At the optB88-vdW//rev-vdW-DF2 level, an adlayer of Cp on Si/Ti-terminated C54-TiSi2(131) (axes a < b < c) (1.11 nm² cell) (remark: not checked against measurements) shows an adlayer formation energy per adsorbate at 0.9/nm², with gaseous CH₄ and H₂ as reference states of 3.80 eV, an adlayer formation energy per adsorbate at 1.8/nm², with gaseous CH₄ and H₂ as reference states of 3.87 eV, an adlayer formation energy per adsorbate at 2.7/nm², with gaseous CH₄ and H₂ as reference states of 4.34 eV and an adlayer formation energy per adsorbate at 3.6/nm², with gaseous CH₄ and H₂ as reference states of 4.66 eV.